Simulation summary

## CeRu4P12 (space group Im-3), neutral P vacancy, 34-atom cell
DFT-r2SCAN results
remark: doubtful: the moment doesn't fit the electron count, so bands are partly filled on this k-mesh
calculated gap between filled and empty levels: 0.000 eV

## Ga₄Al₄As₅Sb₃ (space group P3m1, trigonal), Ga-site Sn (Sn_{Ga}) (site 2 of 4), 1 in 12
N12 results
calculated gap between filled and empty levels: 0.000 eV

## Pb₂Sn₂SeTe₃ (space group R-3m, rhombohedral), neutral H interstitial (Hᵢ), 32-atom cell
DFT-HSE06 results
calculated gap between filled and empty levels: 0.000 eV

## In₅Al₂P₅Sb₂ (space group R3m, rhombohedral), P-site As (As_{P}) (site 3 of 5), 20% As
DFT-r2SCAN results
calculated gap between filled and empty levels: 0.000 eV

## palladium fluoride PdF₄, Pd-site Co (Co_{Pd}) in a sheet, 1 in 4
r2SCAN+rVV10 results
calculated gap between filled and empty levels: 0.000 eV

## In₃AlP₃Sb (space group Pm, monoclinic), neutral Al-on-Sb antisite (Al_{Sb}), 32-atom cell
DFT-PBEsol results
remark: doubtful: the k-points may have missed a band edge, or a crossing of bands
calculated gap between filled and empty levels: 0.017 eV

## intermetallic Ca₃Ag₈ (space group Im-3m, cubic)
mBEEF results
calculated gap between filled and empty levels: 0.000 eV

## magnesium manganese oxide Mg₂MnO₃ (space group C2/m, monoclinic), Mg-site Li (Li_{Mg}), 1 in 8
r2SCANh results
calculated gap between filled and empty levels: 1.467 eV
net spin moment of the cell: 1 μB
largest spin moment on one atom: 4.362 μB

## strontium iron niobium oxide Sr₂FeNbO₆ (space group P2₁/c, monoclinic), neutral Nb vacancy (V_{Nb}), 40-atom cell
r2SCAN+rVV10 results
remark: not the ground state
calculated gap between filled and empty levels: 0.000 eV

## cadmium zinc oxide CdZnO₂ (space group P3m1, trigonal), neutral Cd vacancy (V_{Cd}) (site 1 of 3), 36-atom cell
DFT-PBEsol results
remark: doubtful: the moment doesn't fit the electron count, so bands are partly filled on this k-mesh
calculated gap between filled and empty levels: 0.000 eV

## intermetallic RuAl₂ (space group I4/mmm, tetragonal), Ru-site Sb (Sb_{Ru}), 1 in 9
DFT-HSE06 results
remark: doubtful: the moment doesn't fit the electron count, so bands are partly filled on this k-mesh
calculated gap between filled and empty levels: 0.000 eV
net spin moment of the cell: 2.5 μB
largest spin moment on one atom: 0.510 μB

## tantalum vanadium oxide Ta₂VO₆ (space group P-31m, trigonal), neutral O vacancy (Vac_{O}), 27-atom cell
DFT-PBEsol results
calculated gap between filled and empty levels: 0.000 eV

## delafossite AgAlO2 (space group R-3m), Cu substituting for Al, 1 in 7
DD-r2SCANH results
calculated gap between filled and empty levels: 2.047 eV
net spin moment of the cell: 2 μB
largest spin moment on one atom: 0.993 μB

## U3Pd3Sb4 (space group I-43d)
rVV10 results
calculated gap between filled and empty levels: 0.045 eV

## orthorhombic SiS₂ (space group Ibam, orthorhombic), Si-site Pt (Pt_{Si}), 1 in 16
r2SCAN+rVV10 results
calculated gap between filled and empty levels: 1.119 eV

## titanium aluminum bromide TiAl₂Br₈ (space group C2/c, monoclinic), Al-site Si (Si_{Al}), 1 in 8
rVV10 results
calculated gap between filled and empty levels: 0.089 eV

## In3GaP4 (space group Pm), Ru substituting for Ga, 1 in 4
DFT-PBEsol results
calculated gap between filled and empty levels: 0.000 eV

## SrLaAgS₂Te (space group Cmcm, orthorhombic), Te-site Bi (Bi_{Te}), 25% Bi
DFT-HSE06 results
calculated gap between filled and empty levels: 0.000 eV

## InGa2Sb3 (space group Cc), Ti substituting for Ga (site 1 of 2), 1 in 12
MS0 results
calculated gap between filled and empty levels: 0.199 eV

## CuFeCl₃Br (space group P1, triclinic), neutral Cl vacancy (V_{Cl}) (site 3 of 3), 24-atom cell
DFT-HSE06 results
calculated gap between filled and empty levels: 1.395 eV
net spin moment of the cell: 1 μB
largest spin moment on one atom: 3.963 μB

## BaMnCO₃F₂ (space group P6₃/m, hexagonal), neutral Mn vacancy (V_{Mn}), 48-atom cell
DFT-HSE06 results
calculated gap between filled and empty levels: 0.076 eV
net spin moment of the cell: 23 μB
largest spin moment on one atom: 4.316 μB

## intermetallic SrSn₂ (space group P-3m1, trigonal)
r2SCAN+rVV10 results
calculated gap between filled and empty levels: 0.000 eV

## InGaZnO4 (space group R3m), Li substituting for In, 1 in 4
HISS results
calculated gap between filled and empty levels: 2.292 eV
net spin moment of the cell: 2 μB
largest spin moment on one atom: 0.633 μB

## Al₆C₃N₂ (space group R-3m, rhombohedral), C-site Se (Se_{C}) (6-fold site), 1 in 12
mBEEF results
calculated gap between filled and empty levels: 0.000 eV

## beta-PbO₂, Pb-site Re (Re_{Pb}), 1 in 8
AM05 results
calculated gap between filled and empty levels: 0.000 eV

## ZrSnS₂Se₂ (space group P3m1, trigonal), S-site Sb (Sb_{S}) (next to 3 Zr), 1 in 8
DFT-r2SCAN results
calculated gap between filled and empty levels: 0.000 eV

## HgZnTe2 (space group P1)
DFT-PBEsol results
calculated gap between filled and empty levels: 0.050 eV

## intermetallic Fe₃GaSn₂ (space group P6/mmm, hexagonal)
DFT-r2SCAN results
calculated gap between filled and empty levels: 0.000 eV

## In₆AlPSb₆ (space group P1, triclinic), neutral Sb vacancy (V_{Sb}) (site 6 of 6), 28-atom cell
optB88-vdW results
calculated gap between filled and empty levels: 0.000 eV

## Hg₇Se₂Te₅ (space group P1, triclinic)
DFT-r2SCAN results
calculated gap between filled and empty levels: 0.000 eV

## wurtzite-stannite Cu₂HgSiSe₄, Cu-site Co (Co_{Cu}), 1 in 8
DFT-HSE06 results
calculated gap between filled and empty levels: 0.636 eV
net spin moment of the cell: 2 μB
largest spin moment on one atom: 1.895 μB

## indium gallium aluminum nitride In₃GaAl₄N₈ (space group P3m1, trigonal), neutral Al vacancy (V_{Al}) (site 2 of 4), 48-atom cell
OFR2 results
remark: doubtful: the moment doesn't fit the electron count, so bands are partly filled on this k-mesh
calculated gap between filled and empty levels: 0.000 eV